Simulation summary

## PbGeBr₄ (No. 10)
optB88-vdW results
orientationally averaged effective hole mass (harmonic average): 1.002 m0

## In2Al5P6As (R3m), +0.75% biaxial strain in the (11-20) plane
PBEsol results
orientationally averaged effective hole mass (harmonic average): 0.320 m0
ΔE vs. the undeformed cell: 1.182 meV atom⁻¹
mean in-plane stress (negative in compression): 1.157 GPa

## C3H3BrN2O3 (P21/m), +0.5% biaxial strain in the (100) plane
rVV10 results
remark: doubtful
orientationally averaged effective hole mass (harmonic average): 2.927 m0

## Ba2BiAsO6 (R-3), on the lattice of Ba2BiSbO6
r2SCAN results
remark: doubtful
orientationally averaged effective hole mass (harmonic average): 0.860 m0
Voigt–Reuss–Hill shear modulus: 50.17 GPa
VRH Young's modulus: 127.7 GPa
elastic modulus C11: 155.8 GPa
elastic modulus C12: 58.39 GPa

## TaNO (C2/m), +1.5% shear strain between [100] and [010]
PBEsol results
remark: doubtful
orientationally averaged effective hole mass (harmonic average): 1.057 m0

## C₇H₅IO₂ (No. 4), at 3 GPa
vdW-DF results
remark: doubtful
orientationally averaged effective hole mass (harmonic average): 1.308 m0

## Na₂AgTlF₆ (No. 146)
r2SCAN results
remark: doubtful
orientationally averaged effective hole mass (harmonic average): 7.870 m0

## SrCaZr2O6 (P4/mmm)
mTASK results
remark: doubtful
orientationally averaged effective hole mass (harmonic average): 1.331 m0

## C₆Br₆ (No. 14)
r2SCAN+D4 results
remark: doubtful
orientationally averaged effective hole mass (harmonic average): 1.582 m0

## ZrSnPtS₆ (No. 156), -0.5% biaxial strain in the (0001) plane
LDA results
orientationally averaged effective hole mass (harmonic average): 1.443 m0

## Na₂ScAsSe₂S₂ (No. 10)
optPBE-vdW results
orientationally averaged effective hole mass (harmonic average): 0.428 m0

## PbCd3SeTe3 (Pmm2), +1% biaxial strain in the (001) plane
PBEsol results
remark: doubtful
orientationally averaged effective hole mass (harmonic average): 0.765 m0

## Cd3Hg5O8 (P1), at 8 GPa
rev-vdW-DF2 results
remark: doubtful
orientationally averaged effective hole mass (harmonic average): 1.050 m0

## InGaS₂ (No. 156), on the lattice of InGaSe2
rev-vdW-DF2 results
orientationally averaged effective hole mass (harmonic average): 0.476 m0
Voigt–Reuss–Hill shear modulus: 10.54 GPa
VRH Young's modulus: 23.95 GPa
elastic modulus C11: 57.03 GPa
elastic modulus C12: 10.81 GPa

## C2H9N4O4P (Cc), at 2 GPa
r2SCAN+D4 results
remark: doubtful
orientationally averaged effective hole mass (harmonic average): 4.353 m0

## SrSnTi₂O₆ (No. 146), on the lattice of SrSnHf2O6
r2SCAN results
orientationally averaged effective hole mass (harmonic average): 1.228 m0
Voigt–Reuss–Hill shear modulus: 21.19 GPa
VRH Young's modulus: 50.05 GPa
elastic modulus C11: 132.9 GPa
elastic modulus C12: 50.37 GPa